First-principles data

Crystal; Space group; Functional; Remark; κ_L,max/κ_L,min at room temperature from the r²SCAN+U phonon BTE; r2SCAN+U BTE phonon thermal conductivity κ_ph in the direction of poorest heat conduction at room temperature [W/(m·K)]; Orientation-averaged phonon thermal conductivity at room temperature from r²SCAN+U Boltzmann transport calculations [W/(m·K)]; Orientationally averaged lattice contribution to the thermal conductivity for a crystallite size of 50 nm at room temperature (DFT+U, r2SCAN functional) [W/(m·K)]
WSi2O6; C2/c; Boltzmann equation in r2SCAN+U; without scattering by spins; 1.93; 4.04; 5.66; 3.8